{"formula": "hafnon (hafnium(IV) silicate)", "case": "uniaxially strained by +1.5% along [110], zero transverse strain", "xc": "r2SCAN meta-GGA", "hole conductivity effective mass (directional harmonic mean) [m0]": 2.420, "E_strained − E_unstrained [meV atom⁻¹]": 2.057, "applied uniaxial stress (σ > 0 for tension) [GPa]": 4.644}